First-principles data

Calculations on a vacancy of W beside O on Se's site in free-standing monolayer 2H-WSe2 with r²SCAN+rVV10+SOC (remark: such values missed their lab check) yield a charge-state transition level (-1/-2) referenced to the VBM of 1.58 eV, a charge-state transition level (-1/-2) under the CBM of -0.17 eV and an ε(-1/-2) − E_vac of -3.51 eV.

With transition-state theory on rev-vdW-DF2//r²SCAN+rVV10, we obtain for the reaction Hf(NMe2)4 → Hf(NMe2)3* + NMe2* (Hf(NMe2)4 = tetrakis(dimethylamido)hafnium) at a full inhibitor layer of pyridine (bound by pyridine → C5H4N* + ½ H2; 4.7 per nm²) on clean copper (111) surface (surface cell area 1.48 nm², p = 10 Pa) (remark: not checked against measurements; from a constrained structure, not a true saddle; the final products' energy is unknown; the inhibitors move aside, over an unknown barrier; with estimated vibrations) a log10 of the site-normalized net reaction rate in s⁻¹ at 150 °C, with competing channels neglected of -52.2, a log10 of the site-normalized net reaction rate in s⁻¹ at 250 °C, with competing channels neglected of -43.3 and a log10 of the site-normalized net reaction rate in s⁻¹ at 350 °C, with competing channels neglected of -37.2.

Calculations on the reaction O-H* + MoCl5 → O-MoCl4* + HCl at a full inhibitor layer of acetylacetone (enol) (bound by Hacac + OH* → C5H7O2* + H2O; 3.1 per nm²) on amorphous Ta2O5 with 4.7 OH per nm² (1.27 nm² cell) with r²SCAN+rVV10 (remark: one patch of a glass that a learned potential made; the slab has a lower form) yield an atoms-in-molecules (AIM) charge of the reacting O atom at the transition state of -1.12 e, an atoms-in-molecules (AIM) charge of the reacting H atom at the transition state of 0.50 e, an atoms-in-molecules (AIM) charge of the reacting Mo atom at the transition state of 2.21 e and an atoms-in-molecules (AIM) charge of the reacting Cl atom at the transition state of -0.47 e.

With r²SCAN ΔSCF on r²SCAN+rVV10 geometries, we obtain for a C atom (in C2H3O2; bonded to 3 H and C) of reacted acetic acid (split into C2H3O2 (on Hf) and H (on O)) on hydroxylated m-HfO₂(1̄11) with 2.3 terminal OH, 2.3 bridging OH and 2.3 H₂O per nm² (at a coverage of 0.76/nm²) (remark: its lab check passed, but had no case like this; other products may be lower) a C 1s core-level binding energy (CLBE, from the surface's pre-adsorption vacuum level, aligned to one measured peak) of 290.26 eV.

With r²SCAN+rVV10, we obtain for Sc-doped, O-deficient tetragonal Hf₀.₅Zr₀.₅O₂ (P42/nmc) with Sc on 6.25% of cation sites and compensating vacancies on 1.56% of O sites (Hf₁₅Zr₁₅Sc₂O₆₃ SQS supercell, one configuration, matched to the polar phase's (001) plane at -2% biaxial strain, own lowest-energy orientation) an average Born effective charge of Sc of 3.98 e, an average Born effective charge of Hf of 5.31 e, an average Born effective charge of Zr of 5.42 e and an average Born effective charge of O of -2.68 e.

Calculations on Hf(NEtMe)4 adsorbed on bare Mo(110) (coverage 0.65 × 10¹⁴ cm⁻², molecular state) with r²SCAN+rVV10 (remark: this method missed its lab check) yield an adsorption energy (negative if bound) of -3.73 eV.

Calculations on the reaction O-H* + Mo(PhEt)2 → O-Mo(PhEt)(PhEt·H)* (Mo(PhEt)2 = bis(ethylbenzene)molybdenum) at a full inhibitor layer of (dimethylamino)trimethylsilane (bound by SiMe3(NMe2) + H* → SiC3H9* + C2H7N; 2.7 per nm²) on amorphous Al2O3 with 7.2 OH per nm² (1.11 nm² cell, gas at 10 Pa) with transition-state theory on optB88-vdW//r²SCAN+rVV10 (remark: not checked against measurements; a spectator ligand has slipped on or left its metal; crowded by its periodic images; one patch of a glass that a learned potential made; the product can fall back, so it assumes a further step that takes 1 s; the slab has a lower form; with estimated vibrations) yield a log10 of the site-normalized net reaction rate in s⁻¹ at 150 °C, with competing channels neglected of -41.4, a log10 of the site-normalized net reaction rate in s⁻¹ at 250 °C, with competing channels neglected of -36.6 and a log10 of the site-normalized net reaction rate in s⁻¹ at 350 °C, with competing channels neglected of -33.3.

With PBEsol on r²SCAN+rVV10 geometries, we obtain for a substrate-free Hf₀.₅Zr₀.₅O₂ film 8 cation layers thick, cut parallel to the (1̄01) plane of the monoclinic P21/c crystal (alternating Hf and Zr planes, 1 H₂O adsorbed per 35 Å² cell on each surface) (remark: not checked against measurements) a formation energy relative to monoclinic P21/c bulk and gas-phase H₂O at 0 K of 180.8 meV per cation.

With LDA on r²SCAN geometries, we obtain for the I2-type BSF on (0001) in titanium (P6₃/mmc, No. 194) (biaxially compressed by 2% in the plane) (remark: not checked against measurements) a fault energy per unit area of 318 mJ/m².

With PBEsol on r²SCAN geometries, we obtain for an added Ru atom in a-Ir₄₅Ta₅₅ (seeded in the largest open-volume sites and relaxed, site-averaged) (remark: the same calculation in r2SCAN missed its lab check; a learned potential made the glass; single hops understate the barrier to diffusion) a lowest barrier for a single hop of 1.48 eV.

Calculations on wurtzite-type GaN with strontium substituted on 25% and germanium on 25% of the cation sites (zero external stress, random alloy modelled by one Ga₂₄Sr₁₂Ge₁₂N₄₈ SQS) with r²SCAN+rVV10 (remark: not checked against measurements; the gap is narrow, which makes responses unsure) yield a piezoelectrically stiffened longitudinal sound velocity along the c axis of 6.47 km/s.

Calculations on Mn at the coincidence interface of Cu(111) with bcc Ta(110) (one solute per 0.78 nm² of interface, lattice-matched at 14:10 surface cells with a 10.2° twist, mismatch strain of 3.1% and -2.7% taken up by Ta) with r²SCAN (remark: this method missed its lab check; an idealized interface, with no sites tried inside the Ta; the conductor would break within itself first) yield a change in ideal work of separation per segregant atom, Rice-Wang thermodynamic model, segregant on the Cu fracture surface (negative if embrittling) of -0.01 eV and a change in work of separation per area for cleavage that leaves the solute on copper of 0.00 J/m2.

Calculations on Zr_Si in GeSi₃ (P4̄m2, No. 115) (ordered alloy, Wyckoff position 2g with 2 Si and 2 Ge neighbors at an average distance of 2.38 Å) with HSE06 yield a dNN(Zr–Si) at q = 0 of 2.54 Å and a distance of the Zr atom from the lattice site, charge 0 of 0.91 Å.

With r²SCAN+rVV10, we obtain for polar orthorhombic (Pca21) HfO2 with Gd on 6.25% of the cation sites, Ce on 3.12% of the cation sites and compensating vacancies on 1.56% of the O sites (stress-free, one quasi-random Hf29Gd2CeO63 cell, uniform polarization reversal with oxygen crossing the cation planes, through Pbcm) (remark: this method missed its lab check; real films switch at far lower fields) a forward intrinsic coercive field (maximum-slope estimate from the switching path) of 16.2 MV/cm and an intrinsic coercive field from max. dE/dP along the path, backward switching of 20.2 MV/cm.

With HSE06, we obtain for interstitial Ge in diamond cubic Si (Fd-3m) (net spin 0 μB at charge 0 and 1 μB at charge -1) (remark: one charge would lose its carrier to a band) a charge-state transition level (0/-1) referenced to the VBM of 1.14 eV and a charge-state transition level (0/-1) under the CBM of 0.00 eV.

With PBEsol, we obtain for a C adatom on Ru(0001) (remark: the same calculation in r2SCAN+rVV10 missed its lab check on barriers) an activation energy for adatom hopping along the easiest direction of 0.806 eV.

With r²SCAN+rVV10, we obtain for interstitial H in wurtzite CdS (P63mc) a dNN(H–S) at q = +1 of 1.35 Å.

Calculations on Sn_Zr in zirconia (P4₂/nmc, No. 137) (each chemical potential set to the energy per atom of the pure element) with r²SCAN with HSE06 band edges (remark: not checked against measurements) yield a midgap formation energy of 6.11 eV and a stable charge state q at midgap EF of 0.00 e.

Calculations on the reaction O-H* + HfCp(NMe2)3 → O-Hf(C5H5)(NMe2)2* + HNMe2 (HfCp(NMe2)3 = (cyclopentadienyl)tris(dimethylamido)hafnium) at a full inhibitor layer of butyltrihydroxysilane (bound by Si(nBu)(OH)3 + H* → SiC4H11O2* + H2O; 2.8 per nm²) on amorphous SiO₂ with 4.1×10¹⁴ OH/cm² (supercell area of 1.45 nm²) with HSE06-D3(BJ)//r²SCAN+rVV10 (remark: not checked against measurements; one patch of a glass that a learned potential made; the slab has a lower form) yield a reaction energy to the adsorbed products, relative to the separated reactants of 0.23 eV.

Calculations on CH₂CHCH* → CH₂CHC* + H* on Ir(211) with r²SCAN+rVV10//rev-vdW-DF2 (remark: not checked against measurements) yield an energy of reaction with all species adsorbed separately of -0.41 eV.

Calculations on the reaction Cu(P(CH3)3)(Cp)* + H* → Cu(P(CH3)3)* + CpH* on Al-terminated θ-CuAl2(001) with optB88-vdW//rev-vdW-DF2 (remark: the same calculation in rev-vdW-DF2 missed its lab check; only an estimate, as no saddle converged) yield a barrier height from the separately adsorbed reactants of 0.26 eV.

With a collision-limit estimate on r²SCAN-D4//PBE0-D3(BJ), we obtain for the gas-phase reaction HfCl3(NiPr2) → HfCl3 + NiPr2 (remark: not checked against measurements) a log10 of an upper bound on the high-pressure rate constant in s⁻¹ at 200 °C of -22.5, a log10 of an upper bound on the high-pressure rate constant in s⁻¹ at 300 °C of -15.1 and a log10 of an upper bound on the high-pressure rate constant in s⁻¹ at 400 °C of -9.9.

With r²SCAN on HSE06 geometries, we obtain for the Cu_Zn–V_Zn pair in zinc oxide (charge -2, spin 1/2, about Cs symmetry, nucleus: O with 4 Zn at 1.96 to 1.99 Å, 4.87 Å from the atom with the most spin, mean of 2 alike) (remark: the sign means little, as η is near 1) a nuclear quadrupole coupling constant of ¹⁷O of -0.27 MHz.

Calculations on an O atom (neighbours In at 2.07 Å (which has 4 O), Zn at 2.12 Å (4 O), In at 2.14 Å (5 O), In at 2.18 Å (5 O); 2.53 Å from the defect) at an O vacancy holding one H (charge +1; as H on metal; the missing O was bonded to 1 In, 1 Ga and 1 Zn; nearest metals Ga at 1.7 Å, Zn at 2.0 Å, In at 2.3 Å, Ga at 2.8 Å and Ga at 3.3 Å) in amorphous InGaZnO₄ with a low mass density of 5.53 g cm⁻³ with r²SCAN (remark: such values missed their lab check; a learned potential made the glass; includes a lasting rearrangement of the glass) yield a ¹⁷O QCC (C_Q) of -3.48 MHz and a quadrupolar asymmetry of 0.81.